We ran r²SCAN+rVV10 on a polar orthorhombic Hf0.5Zr0.5O2(001) thin film (space group Pca2_1) with silicon-terminated CoSi2(001) top and bottom electrodes shorted together (10 cation planes thick, ordered alloy, fluorite-type CoSi2 strained to fit the film, abrupt single-domain model, polarization counted from cubic fluorite, planes counted from the interface that the polarization points away from) (remark: not checked against measurements; the electrode is strained by up to 5.1%) and found that its DOS at the Fermi level in cation layer 1 is 0.052 per eV per cation, its DOS at the Fermi level in cation layer 2 is 0.0058 per eV per cation, its DOS at the Fermi level in cation layer 3 is 0.00021 per eV per cation, its DOS at the Fermi level in cation layer 4 is 1.3e-05 per eV per cation, its DOS at the Fermi level in cation layer 5 is 1e-06 per eV per cation and its DOS at the Fermi level in cation layer 6 is 1.8e-06 per eV per cation.

When a shorted capacitor of tetragonal (P4mm) BaTiO3 (001) between Cr(001) electrodes (17 cation planes thick, ending in BaO, bcc Cr strained to fit the film, abrupt single-domain model, polarity named as it started, planes counted from the interface that the polarization points away from) is calculated with r²SCAN+rVV10 (remark: not checked against measurements; the film lost most of its polarization as it relaxed), the DOS at the Fermi level in cation layer 1 is 0.050 per eV per cation, the DOS at the Fermi level in cation layer 2 is 0.42 per eV per cation, the DOS at the Fermi level in cation layer 3 is 0.0065 per eV per cation, the DOS at the Fermi level in cation layer 4 is 0.63 per eV per cation, the DOS at the Fermi level in cation layer 5 is 0.0083 per eV per cation and the DOS at the Fermi level in cation layer 6 is 0.66 per eV per cation.

We ran r²SCAN+rVV10 on a shorted capacitor of tetragonal (P4mm) PbTiO3 (001) between RuO2-ended SrRuO3(001) electrodes (17 cation planes thick, ending in PbO, cubic perovskite SrRuO3 strained to fit the film, abrupt single-domain model, with Ba in place of all the outermost cations at its top interface, polarized away from the top interface, planes counted from the interface that the polarization points away from) (remark: not checked against measurements) and found that its DOS at the Fermi level in cation layer 1 is 0.022 per eV per cation, its DOS at the Fermi level in cation layer 2 is 0.0048 per eV per cation, its DOS at the Fermi level in cation layer 3 is 0.00072 per eV per cation, its DOS at the Fermi level in cation layer 4 is 0.00010 per eV per cation, its DOS at the Fermi level in cation layer 5 is 3.2e-05 per eV per cation and its DOS at the Fermi level in cation layer 6 is 5e-06 per eV per cation.

When a shorted capacitor of wurtzite AlN (0001) between C-ended TiC(111) electrodes (8 cation planes thick, rock-salt TiC strained to fit the film, abrupt single-domain model, planes counted from the interface that the polarization points away from) is calculated with r²SCAN+rVV10 (remark: not checked against measurements), the DOS at the Fermi level in cation layer 1 is 0.019 per eV per cation, the DOS at the Fermi level in cation layer 2 is 0.00056 per eV per cation, the DOS at the Fermi level in cation layer 3 is 2.8e-05 per eV per cation, the DOS at the Fermi level in cation layer 4 is 5.1e-06 per eV per cation, the DOS at the Fermi level in cation layer 5 is 1.7e-05 per eV per cation and the DOS at the Fermi level in cation layer 6 is 9.2e-05 per eV per cation.

When a wurtzite Al0.67Sc0.33N(0001) capacitor with short-circuited Pt(111) electrodes (8 cation planes thick, ordered alloy with zigzag chains of the rarer cation, fcc Pt strained to fit the film, abrupt single-domain model, with Al in place of all the outermost cations at its top interface, polarized away from the top interface, planes counted from the interface that the polarization points away from) is calculated with r²SCAN+rVV10 (remark: not checked against measurements), the DOS at the Fermi level in cation layer 1 is 0.0067 per eV per cation, the DOS at the Fermi level in cation layer 2 is 0.0034 per eV per cation, the DOS at the Fermi level in cation layer 3 is 0.00050 per eV per cation, the DOS at the Fermi level in cation layer 4 is 0.00012 per eV per cation, the DOS at the Fermi level in cation layer 5 is 0.00034 per eV per cation and the DOS at the Fermi level in cation layer 6 is 0.00082 per eV per cation.

We ran r²SCAN+rVV10 on (001)-oriented polar orthorhombic Hf0.5Zr0.5O2 (space group Pca2_1) between short-circuited (110)-oriented iridium electrodes (8 cation planes thick, ordered alloy, fcc Ir strained to fit the film, abrupt single-domain model, polarization counted from cubic fluorite, polarized from bottom to top, with one O vacancy in the outermost layer at the top interface, one per 79 Å², neutral cell, planes counted from the interface that the polarization points away from) (remark: not checked against measurements) and found that its DOS at the Fermi level in cation layer 1 is 0.050 per eV per cation, its DOS at the Fermi level in cation layer 2 is 0.0041 per eV per cation, its DOS at the Fermi level in cation layer 3 is 0.00022 per eV per cation, its DOS at the Fermi level in cation layer 4 is 1.6e-05 per eV per cation, its DOS at the Fermi level in cation layer 5 is 3.9e-05 per eV per cation and its DOS at the Fermi level in cation layer 6 is 0.00048 per eV per cation.

When a short-circuited Pt(001)/BaTiO3(001)/Pt(001) capacitor with a tetragonal P4mm film (9 cation planes thick, ending in BaO, fcc Pt strained to fit the film, abrupt single-domain model, planes counted from the interface that the polarization points away from) is calculated with r²SCAN+rVV10 (remark: not checked against measurements), the DOS at the Fermi level in cation layer 1 is 0.013 per eV per cation, the DOS at the Fermi level in cation layer 2 is 0.022 per eV per cation, the DOS at the Fermi level in cation layer 3 is 0.00029 per eV per cation, the DOS at the Fermi level in cation layer 4 is 0.0015 per eV per cation, the DOS at the Fermi level in cation layer 5 is 1.3e-05 per eV per cation and the DOS at the Fermi level in cation layer 6 is 0.00057 per eV per cation.

We ran r²SCAN+rVV10 on a short-circuited Hf(0001)/wurtzite AlN(0001)/Hf(0001) capacitor (8 cation planes thick, hcp Hf strained to fit the film, single domain, planes counted from the interface that the polarization points away from) (remark: not checked against measurements; an interface reacted) and found that its DOS at the Fermi level in cation layer 1 is 0.062 per eV per cation, its DOS at the Fermi level in cation layer 2 is 0.0042 per eV per cation, its DOS at the Fermi level in cation layer 3 is 0.00027 per eV per cation, its DOS at the Fermi level in cation layer 4 is 3.1e-05 per eV per cation, its DOS at the Fermi level in cation layer 5 is 8.1e-05 per eV per cation and its DOS at the Fermi level in cation layer 6 is 0.00064 per eV per cation.

When (111)-oriented polar orthorhombic Hf0.5Zr0.5O2 (space group Pca2_1) between short-circuited (0001)-oriented ruthenium electrodes (6 cation planes thick, ordered alloy, hcp Ru strained to fit the film, abrupt single-domain model, polarization counted from cubic fluorite, with 1/2 O removed for each outermost cation at its top interface, polarized away from the top interface, planes counted from the interface that the polarization points away from) is calculated with r²SCAN+rVV10 (remark: not checked against measurements), the DOS at the Fermi level in cation layer 1 is 0.16 per eV per cation, the DOS at the Fermi level in cation layer 2 is 0.0082 per eV per cation, the DOS at the Fermi level in cation layer 3 is 0.00041 per eV per cation, the DOS at the Fermi level in cation layer 4 is 0.00040 per eV per cation, the DOS at the Fermi level in cation layer 5 is 0.0069 per eV per cation and the DOS at the Fermi level in cation layer 6 is 0.14 per eV per cation.

When a short-circuited Ir(001)/PbTiO3(001)/Ir(001) capacitor with a tetragonal P4mm film (17 cation planes thick, ending in PbO, fcc Ir strained to fit the film, abrupt single-domain model, planes counted from the interface that the polarization points away from) is calculated with r²SCAN+rVV10 (remark: not checked against measurements), the DOS at the Fermi level in cation layer 1 is 0.11 per eV per cation, the DOS at the Fermi level in cation layer 2 is 0.021 per eV per cation, the DOS at the Fermi level in cation layer 3 is 0.0029 per eV per cation, the DOS at the Fermi level in cation layer 4 is 0.00055 per eV per cation, the DOS at the Fermi level in cation layer 5 is 9.9e-05 per eV per cation and the DOS at the Fermi level in cation layer 6 is 1.8e-05 per eV per cation.

When a shorted capacitor of tetragonal (P4mm) PbTiO3 (001) between Pt(001) electrodes (21 cation planes thick, ending in PbO, fcc Pt strained to fit the film, abrupt single-domain model, planes counted from the interface that the polarization points away from) is calculated with r²SCAN+rVV10 (remark: not checked against measurements), the DOS at the Fermi level in cation layer 1 is 0.13 per eV per cation, the DOS at the Fermi level in cation layer 2 is 0.033 per eV per cation, the DOS at the Fermi level in cation layer 3 is 0.0047 per eV per cation, the DOS at the Fermi level in cation layer 4 is 0.0012 per eV per cation, the DOS at the Fermi level in cation layer 5 is 0.00014 per eV per cation and the DOS at the Fermi level in cation layer 6 is 4.3e-05 per eV per cation.

When a shorted capacitor of polar (Pca21) ZrO2 (001) between Ti(0001) electrodes (8 cation planes thick, hcp Ti strained to fit the film, abrupt single-domain model, polarization counted from cubic fluorite, planes counted from the interface that the polarization points away from) is calculated with r²SCAN+rVV10 (remark: not checked against measurements; the film became distorted at an interface), the DOS at the Fermi level in cation layer 1 is 0.098 per eV per cation, the DOS at the Fermi level in cation layer 2 is 0.0093 per eV per cation, the DOS at the Fermi level in cation layer 3 is 0.0016 per eV per cation, the DOS at the Fermi level in cation layer 4 is 0.00037 per eV per cation, the DOS at the Fermi level in cation layer 5 is 0.0012 per eV per cation and the DOS at the Fermi level in cation layer 6 is 0.013 per eV per cation.

When a shorted capacitor of polar (Pca21) Hf0.5Zr0.5O2 (001) between Ti-ended TiB2(0001) electrodes (8 cation planes thick, ordered alloy, AlB2-type TiB2 strained to fit the film, abrupt single-domain model, polarization counted from cubic fluorite, planes counted from the interface that the polarization points away from) is calculated with r²SCAN+rVV10 (remark: not checked against measurements), the DOS at the Fermi level in cation layer 1 is 0.13 per eV per cation, the DOS at the Fermi level in cation layer 2 is 0.011 per eV per cation, the DOS at the Fermi level in cation layer 3 is 0.0017 per eV per cation, the DOS at the Fermi level in cation layer 4 is 0.0025 per eV per cation, the DOS at the Fermi level in cation layer 5 is 0.015 per eV per cation and the DOS at the Fermi level in cation layer 6 is 0.16 per eV per cation.

When the short-circuited MoN(0001)/Pca2_1-Hf0.5Zr0.5O2(001)/MoN(0001) heterostructure with each electrode terminated by its N plane (8 cation planes thick, ordered alloy, NiAs-type MoN strained to fit the film, abrupt single-domain model, polarization counted from cubic fluorite, planes counted from the interface that the polarization points away from) is calculated with r²SCAN+rVV10 (remark: not checked against measurements; the electrode is strained by up to 8.1%; an electrode reconstructed), the DOS at the Fermi level in cation layer 1 is 0.0063 per eV per cation, the DOS at the Fermi level in cation layer 2 is 0.00029 per eV per cation, the DOS at the Fermi level in cation layer 3 is 1.9e-05 per eV per cation, the DOS at the Fermi level in cation layer 4 is 1e-06 per eV per cation, the DOS at the Fermi level in cation layer 5 is 2.1e-06 per eV per cation and the DOS at the Fermi level in cation layer 6 is 2.8e-05 per eV per cation.

When (001)-oriented polar orthorhombic Hf0.5Zr0.5O2 (space group Pca2_1) between short-circuited (110)-oriented molybdenum electrodes (8 cation planes thick, ordered alloy, bcc Mo strained to fit the film, abrupt single-domain model, polarization counted from cubic fluorite, with 1/2 O removed and 1/2 N added for each outermost cation at its top interface, polarized toward the top interface, planes counted from the interface that the polarization points away from) is calculated with r²SCAN+rVV10 (remark: not checked against measurements), the DOS at the Fermi level in cation layer 1 is 0.10 per eV per cation, the DOS at the Fermi level in cation layer 2 is 0.0063 per eV per cation, the DOS at the Fermi level in cation layer 3 is 0.00034 per eV per cation, the DOS at the Fermi level in cation layer 4 is 3.1e-05 per eV per cation, the DOS at the Fermi level in cation layer 5 is 5.8e-05 per eV per cation and the DOS at the Fermi level in cation layer 6 is 0.00083 per eV per cation.

We ran r²SCAN+rVV10 on a capacitor stack at 0 V (film: wurtzite AlN (0001), both electrodes: Ti-terminated TiB2 (0001)) (8 cation layers in the film, TiB2 (AlB2 prototype) strained to the film's in-plane lattice, sharp-interface monodomain model, layers indexed from tail to head of P) (remark: not checked against measurements) and found that its DOS at the Fermi level in cation layer 1 is 0.0060 per eV per cation, its DOS at the Fermi level in cation layer 2 is 0.00028 per eV per cation, its DOS at the Fermi level in cation layer 3 is 5.6e-05 per eV per cation, its DOS at the Fermi level in cation layer 4 is 6.2e-06 per eV per cation, its DOS at the Fermi level in cation layer 5 is 2e-05 per eV per cation and its DOS at the Fermi level in cation layer 6 is 0.00018 per eV per cation.